Computed values

We ran GAM on Fe₄Pt₃ in I4/mmm, tetragonal and found that its magnetic moment is 1.88 Bohr magnetons per atom.
We ran GFN1-xTB (tight binding) on InAl5P6 in C222 (-1.5% biaxial strain in the (001) plane) and found that its strain energy is 3.092 meV/atom and its ⟨σ_∥⟩ (tension positive) is -1.497 GPa.
We ran r²SCAN on AgCuSbO₃ in Pc, monoclinic (at 5 GPa) and found that its directional harmonic mean hole mass ⟨1/m_h*⟩⁻¹ is 2.556 m0.
We ran PBEsol on BaSiCl₆ in Fm-3m, cubic (remark: doubtful) and found that its directional harmonic mean hole mass ⟨1/m_h*⟩⁻¹ is 2.870 m0.